r2SCAN meta-GGA gives BaEuO6Si2 (space group No. 4) a formation energy of -3.19 eV/atom.
r²SCAN+rVV10 gives F6PbSn2 (space group No. 2) a density of 6.18 g/cm³, an energy above competing phases of 24 meV/atom and a cohesive energy of 4.18 eV/atom.
r2SCAN meta-GGA predicts that La4Pt2CdAs3 (space group P3m1) has a net magnetic moment of 0.00 μB/atom.
r2SCAN meta-GGA predicts that silver orthogermanate (space group No. 137) has a computed band gap of 0.95 eV.
r²SCAN+rVV10 gives Cl16NaTi6 (space group No. 164) (remark: the magnetic order is undecided) a net magnetic moment of 0.13 μB/atom.
r²SCAN+U predicts that Na2Co(CO3)2 (space group R-3) has a largest atomic moment of 2.64 μB, a magnetisation of 0.00 T and a lead of parallel spins over the best other order of -5 meV per magnetic atom.
r2SCAN meta-GGA gives Eu2HF3 (space group Pmn21) a net magnetic moment of 2.33 μB/atom.
r²SCAN+rVV10 predicts that ClH5O2Si2 (space group No. 4) has a net magnetic moment of 0.00 μB/atom.
r2SCAN meta-GGA gives K2CoO3 (space group Cmcm) a density of 2.86 g/cm³, an energy above competing phases of 31 meV/atom and a cohesive energy of 3.96 eV/atom.
a learned potential gives Sc4Be3Ge4 (space group C2/m) a height above the crystal of the lowest other structure that a search finds, as a learned potential alone relaxes both of -16 meV per atom.
r2SCAN meta-GGA gives Li2BeP4O12 (space group P-421c) an electronic permittivity by r2SCAN of 2.38.
r2SCAN meta-GGA gives CsCuO2 (space group No. 63) a net magnetic moment of 0.00 μB/atom.
r2SCAN meta-GGA predicts that TbPt3Ge4 (space group C2/m) has a formation energy of -0.65 eV/atom.
r²SCAN+U gives Fe2NiO6Sb (space group No. 1) a formation energy of -1.56 eV/atom.
r²SCAN+U gives F12V5 (space group No. 3) a volume of 12.2 Å³/atom.
r2SCAN meta-GGA predicts that CsCuF4 (space group No. 140) (no spin) has a density of 3.84 g/cm³ and a cohesive energy of 3.49 eV/atom.
HSE06 hybrid DFT gives CuNiO6Te2 (space group No. 14) a computed least direct gap of 2.99 eV.
r2SCAN meta-GGA predicts that BP2Ta6 (space group No. 189) has a volume of 14.9 Å³/atom.
r2SCAN meta-GGA predicts that cobalt phosphosulphide (space group No. 14) has a net magnetic moment of 0.00 μB/atom.
DFT (PBE) gives Ti4W3Os5Si6 (space group C2) a computed band gap of 0.00 eV.
HSE06 hybrid DFT gives La3LiS7Si (space group No. 173) a net magnetic moment of 0.00 μB/atom.
DFT (PBE) predicts that B4RuTa3 (space group No. 71) has a computed band gap of 0.00 eV.
r2SCAN meta-GGA predicts that YbPtIn (space group Pnma) has a density of 12.29 g/cm³, an energy above competing phases of -55 meV/atom, a cohesive energy of 4.40 eV/atom and a states at Fermi level of 0.85 per eV per atom.
r²SCAN+U gives CuF6FeRb (space group No. 1) a density of 3.81 g/cm³ and an energy above competing phases of 4 meV/atom.